Computed values

Ga3Al2N5 (space group Cm), neutral N vacancy (site 3 of 5), 30-atom cell, from the pure elements
functional: PBEsol
formation energy: 4.31 eV

AlPO4 (space group I-4), neutral Al-on-P antisite, under -1.5% of biaxial strain in the (001) plane, 48-atom cell, from the pure elements
functional: r2SCAN
remark: doubtful: it includes the strain energy of another functional's geometry
formation energy: 4.74 eV

AgHF2 (space group R-3m), neutral F interstitial, 52-atom cell, from the pure elements
functional: PBE
formation energy: -0.96 eV

Si3CGe2 (space group P3m1), neutral V_{Ge} defect (site 2 of 2), 24-site supercell, all Δμ = 0 relative to the elemental phases
functional: SevenNet-l3i5 (machine-learned potential)
formation energy: 0.87 eV

Cs2AgInCl6 double perovskite (space group Fm-3m), neutral Cs vacancy, 30-atom cell, from the pure elements
functional: PET-OMat-S (machine-learned potential)
formation energy: 4.77 eV

Cd2ZnSe2Te (space group Cm), neutral Cd vacancy (site 4 of 4), 36-atom cell, from the pure elements
functional: PBE
remark: doubtful: it includes the strain energy of another functional's geometry
formation energy: 2.16 eV

Al5GaIn2N8 (space group P3m1), neutral In_{Al} defect (site 5 of 5), 48-site supercell, all Δμ = 0 relative to the elemental phases
functional: MACE-MPA-0 (machine-learned potential)
formation energy: 3.03 eV

WNbS2Te2 (space group P-6m2), neutral V_{S} defect, 24-site supercell, all Δμ = 0 relative to the elemental phases
functional: PET-OMat-S (machine-learned potential)
remark: doubtful: it includes the strain energy of another functional's geometry
formation energy: 2.76 eV

matlockite PbFCl, neutral V_{F} defect, 24-site supercell, all Δμ = 0 relative to the elemental phases
functional: LDA
remark: doubtful: it includes the strain energy of another functional's geometry
formation energy: 5.34 eV

cubic spinel cadmium indium oxide, neutral H_{i} defect, 28-site supercell, all Δμ = 0 relative to the elemental phases
functional: LDA
remark: doubtful: it includes the strain energy of another functional's geometry
formation energy: 0.13 eV

HfMoN2 (space group P-6m2), neutral N vacancy, 36-atom cell, from the pure elements
functional: PBEsol
remark: doubtful: it includes the strain energy of another functional's geometry
formation energy: 1.27 eV

Sb2Se2Te (space group R3m), neutral Se vacancy (3-fold site), under +3% of biaxial strain in the (0001) plane, 35-atom cell, from the pure elements
functional: PBE+D3(BJ)
remark: doubtful
formation energy: 1.70 eV

ZnCdSi2O6 (space group R3), neutral Si_{i} defect, 40-site supercell, all Δμ = 0 relative to the elemental phases
functional: LDA
remark: doubtful: it includes the strain energy of another functional's geometry
formation energy: 5.49 eV

Mo3NbS8 (space group P-6m2), neutral V_{Mo} defect (site 1 of 2), 36-site supercell, all Δμ = 0 relative to the elemental phases
functional: PBE+D3(BJ)
formation energy: 6.90 eV

SnGeO4 (space group Cmmm), neutral F_{i} defect, 24-site supercell, all Δμ = 0 relative to the elemental phases
functional: PBE
formation energy: 1.54 eV

Ga6P2AsSb3 (space group Pm), neutral Ga_{P} defect (site 1 of 2), 24-site supercell, all Δμ = 0 relative to the elemental phases
functional: MACE-MPA-0 (machine-learned potential)
formation energy: 1.18 eV

TaZrSi2 (space group R-3m), neutral V_{Si} defect, 28-site supercell, all Δμ = 0 relative to the elemental phases
functional: PBE
formation energy: 1.54 eV

SnC (space group P63mc), neutral Sn vacancy (site 1 of 3), 36-atom cell, Sn-rich
functional: LDA
remark: doubtful: it includes the strain energy of another functional's geometry
formation energy: 6.52 eV

Ti3WSi4 (space group Pmm2), neutral N_{i} defect, biaxial strain: -0.5%, strain plane: (001) ({10-10} in the hexagonal basis), cell size: 32 atoms, reference: pure elements
functional: PBE
formation energy: -0.79 eV

B3N2P (space group P3m1), neutral V_{P} defect, 24-site supercell, all Δμ = 0 relative to the elemental phases
functional: PBEsol
formation energy: 1.95 eV

Hf2ZrTaO8 (space group Amm2), neutral O vacancy (site 2 of 6), 24-atom cell, from the pure elements
functional: SevenNet-l3i5 (machine-learned potential)
formation energy: 4.19 eV

Al5PAs3Sb (space group P1), neutral V_{Al} defect (next to 1 As, 1 P and 2 Sb), 30-site supercell, all Δμ = 0 relative to the elemental phases
functional: MACE-MPA-0+D3(BJ) (machine-learned potential)
formation energy: 2.10 eV

Al5GaN6 (space group Cm), neutral O_{i} defect, 36-site supercell, all Δμ = 0 relative to the elemental phases
functional: LDA
remark: doubtful: it includes the strain energy of another functional's geometry
formation energy: 0.52 eV

CuNaSe (space group P4/nmm), neutral V_{Na} defect, 24-site supercell, all Δμ = 0 relative to the elemental phases
functional: r2SCAN
formation energy: 1.58 eV

ZrSiC2 (space group Pmc21), neutral V_{C} defect (4-fold site), 32-site supercell, all Δμ = 0 relative to the elemental phases
functional: PET-OMat-S (machine-learned potential)
formation energy: 0.48 eV

NbWMo2S8 (space group P3m1), neutral W-on-Mo antisite (site 2 of 2), 36-atom cell, from the pure elements
functional: PBE+D3(BJ)
formation energy: 0.16 eV

rutile magnesium difluoride (space group P42/mnm), neutral V_{F} defect, Mg-rich chemical potentials, 24 atoms per supercell, biaxial ε_∥ = -2.4% in (001)
functional: MACE-MPA-0 (machine-learned potential)
formation energy: 0.21 eV

W2MoN3 (space group P-6m2), neutral W-on-Mo antisite, 24-atom cell, from the pure elements
functional: PBEsol
formation energy: 0.49 eV

AuPt3Sr4As4 (space group Pmm2), neutral V_{Pt} defect (site 2 of 3), 24-site supercell, all Δμ = 0 relative to the elemental phases
functional: PBE
remark: doubtful
formation energy: 1.12 eV

chalcopyrite copper gallium selenide, neutral Ga_{Cu} defect, 32-site supercell, all Δμ = 0 relative to the elemental phases
functional: PBEsol+D3
remark: doubtful: it includes the strain energy of another functional's geometry
formation energy: 1.50 eV

AgInTe2 (silver indium ditelluride) (space group R-3m), neutral Te_{In} defect, 28-site supercell, all Δμ = 0 relative to the elemental phases
functional: optB88-vdW
remark: doubtful: it includes the strain energy of another functional's geometry
formation energy: 0.78 eV

TiS3 (titanium trisulphide), neutral V_{S} defect (3-fold site) in a sheet, sulfur-rich, 32 atoms/cell
functional: SevenNet-0+D3(BJ) (machine-learned potential)
formation energy: 0.64 eV